1. CsVOBr₂Cl₂ [C2]: PET-OMAD-S (machine-learned potential) (remark: doubtful: the cell and its end members may not have kept one structure) alloy formation enthalpy from the C2 parent compounds CsVOCl₄ and CsVOBr₄ -0.783 meV/atom